Calculated properties

## free-standing Hf₀.₅Zr₀.₅O₂ slab (parent phase: polar orthorhombic Pca21, orientation: (100), cation layers: 6), polarization along the c axis, alternating Hf/Zr layers, coverage of 1 HCl per 26 Å² on each surface
r2SCAN+rVV10 results
remark: not checked against measurements
average bond length of 2-fold coordinated Cl at the positive polar surface: 2.60 angstrom
mean Bader charge of 2-coordinate chlorine at the positively polarised face: -0.65 e
average bond length of 2-fold coordinated O at the positive polar surface: 1.98 angstrom
mean Bader charge of 2-coordinate oxygen at the positively polarised face: -1.23 e
average bond length of 3-fold coordinated O at the positive polar surface: 2.12 angstrom
mean Bader charge of 3-coordinate oxygen at the positively polarised face: -1.33 e